Calculated properties

Q: What does PBE+D3(BJ) give for Ti-site Sc (Sc_Ti) in 1T-TiSe₂ (space group P3̄m1) (biaxial ε∥ = -3.6% on (0001), doping level 1/9)?
A: The ΔE_sub is -0.2 eV.